3C-SiC [F-43m], vanadium atom occupying a Si lattice site, most stable configuration of each charge state by DFT-HSE06 (remark: not checked against measurements) => V_rel (q = 0) 3.7 Å^3, lower bound over defect orientations of the formation energy change per unit tensile biaxial strain in the (001) plane, defect charge 0 -86 meV/%, largest (most positive or least negative) strain derivative of the formation energy among defect orientations, (001) biaxial tension, q = 0 -44 meV/%, dE_f/dε for uniaxial stress ∥ [110] (ε > 0 in tension, q = 0, min. over orientations) -45 meV/%, strain derivative of the defect formation energy for uniaxial stress along [110] (tensile strain positive), charge state 0, maximum over defect orientations -23 meV/%
Ru(0001), with a quarter layer of O in hcp hollows (2×2), C atom (bonded to 3 C and Hf; one of 2 alike) of intact adsorbed Hf(MeCp)2Me(OMe), coverage 0.57 per nm² by r²SCAN ΔSCF on r²SCAN+rVV10 geometries (remark: its lab check passed, but had no case like this; at best metastable, as a reacted form is lower) => C 1s core-level binding energy (CLBE, Fermi-level reference, aligned to one measured peak) 284.67 eV
α-cristobalite SiO2(101) surface with 4.9 single silanol groups per nm², band of the bend of OH bonded to Hf and Si (mixed with the Si-O stretch of OH bonded to Si; bend of OH bonded to Si; the higher in wavenumber of 2 such; 2 modes per cell) at the reacting site before the step Hf-O-H* + SiH(NMe2)3 → Hf-O-SiH(NMe2)2* + HNMe2 (earlier: HfCl4 binds at O-H and loses Cl as HCl, then H2O replaces the grafted group's Cl with OH, releasing HCl (three times)), cell covering 1.6 square nanometres by rev-vdW-DF2 (remark: not checked against measurements) => per-cell infrared absorption intensity for light polarized normal to the surface 16 km/mol
a-In-Ga-O (cation ratio In:Ga = 1:5), O atom (bonded to 1 In and 2 Ga; 3.80 Å from the defect) at an O vacancy (charge +2; the missing O was bonded to 1 In and 2 Ga; nearest metals Ga at 2.2 Å, In at 2.3 Å, Ga at 2.7 Å, Ga at 2.9 Å and Ga at 3.3 Å) by DFT-r2SCAN (remark: not checked against measurements; a learned potential made the glass; without the cell's charged background, about 0.2 eV higher per unit of positive charge; with the core hole its sign may differ) => initial-state O 1s binding energy relative to the average for oxygen in the defect-free film -0.26 eV, initial-state O 1s core-level binding energy shift relative to the same atom in the defect-free structure 0.19 eV
monoclinic ZrO2 [P2_1/c], Hf atom occupying a Zr lattice site next to interstitial O, charge -1, spin 1/2, about C1 symmetry, nucleus: O with 3 Zr at 2.05 to 2.16 Å, 2.51 Å from the atom with the most spin by DFT-HSE06 (remark: this charge is never the stable one) => isotropic ¹⁷O HFCC -8.52 MHz, anisotropic ¹⁷O hyperfine coupling constant b (A∥ = a + 2b) -5.95 MHz, Voronoi atomic spin population ρ 0.033 electrons, spin-up minus spin-down s occupation in the atom's PAW sphere 0.001 electrons, l = 1 component of the spin population in the atom's PAW sphere 0.029 electrons
monoclinic HfO2 [P2_1/c], B atom occupying a Hf lattice site, q = -1, off-site relaxation to a geometry resembling B_i + neighboring vacancy by r²SCAN + T-matrix (remark: not checked against measurements; the defect's scattering is probably a little low; a charged defect's resonance can depend on the cell's size; the host's anharmonic force constants fit less well than usual) => f_res,min from the phonon scattering phase shifts, sharp or broad resonance 4.4 THz
hydroxyl-terminated α-Al2O3(0001) (15.3 μ-OH/nm²), band of the antisymmetric deformation of CH3 bonded to C (2 modes per cell) at the reacting site after the step O-SiMe3* + ZnEt2 → O-ZnEt* + SiMe3Et (earlier: SiMe3(NMe2) binds at O-H and loses NMe2 as HNMe2), cell covering 1.4 square nanometres by r²SCAN+rVV10 (remark: such values missed their lab check in r2SCAN+rVV10; the product may have lower forms) => intensity-weighted average harmonic wavenumber 1489 cm⁻¹, harmonic frequency of the deuterated isotopologue (D replacing H) 1073 cm⁻¹
gaseous AuMe3, name: trimethylgold by G0W0@ωB97X-D3(BJ)//ωB97X-D3(BJ) (remark: not checked against measurements) => binding energy of occupied level 1, counted from the highest, with levels of like energy grouped 8.6 eV, binding energy of occupied level 2, counted from the highest, with levels of like energy grouped 10.7 eV, binding energy of occupied level 3, counted from the highest, with levels of like energy grouped 11.0 eV, binding energy of occupied level 4, counted from the highest, with levels of like energy grouped 11.3 eV, binding energy of occupied level 5, counted from the highest, with levels of like energy grouped 11.8 eV, binding energy of occupied level 6, counted from the highest, with levels of like energy grouped 13.2 eV
amorphous InGaZnO_x (In/Ga/Zn molar ratio 1/3/2), Ga atom (bonded to 4 O at 1.82 to 1.90 Å), pristine, quenched model 6 by r²SCAN with semicore states (remark: such values missed their lab check; a learned potential made the glass) => ⁷¹Ga quadrupole coupling C_Q (eQV_zz/h) 17.0 MHz
CH3OH on the (110) surface of molybdenum precovered with 8.9 chlorine atoms per nm², 1.12 nm² of surface per periodic cell by RPBE//rev-vdW-DF2 (remark: the same calculation in rev-vdW-DF2 missed its lab check on clean surfaces) => energy of adsorption (negative = exothermic) 0.13 eV
dissociation of adsorbed cyclo[CH(SiH3)CHCHCHCH] into cyclo[CH(SiH2)CHCHCHCH]* and H* on Si/Ti-terminated Ti5Si3(0001) by RPBE//rev-vdW-DF2 (remark: not checked against measurements; the program warned about an electronic state) => reaction energy with each species adsorbed separately -0.93 eV
a-Ga-Zn-O (cation ratio Ga:Zn = 1:2), O atom (bonded to 1 Ga and 3 Zn; 3.84 Å from the defect) at interstitial H (charge -1; as a hydroxyl; nearest metals Zn at 2.4 Å, Zn at 2.5 Å, Ga at 2.6 Å, Zn at 2.7 Å and Ga at 3.2 Å) by DFT-r2SCAN (remark: such values missed their lab check; a learned potential made the glass; the structure isn't a minimum in HSE06; metals trap two of the electrons, and in HSE06 such forms are almost never as stable as charge +1; includes a lasting rearrangement of the glass) => ¹⁷O QCC (C_Q) -2.28 MHz, asymmetry parameter η of the electric field gradient tensor 0.58